Formula	Space group	Theory	Computed widest gap near the Fermi level [eV]	Computed gap between filled and empty levels [eV]
Cl4Cs2F2Ge	I4/mmm	DFT-LDA	2.725	2.725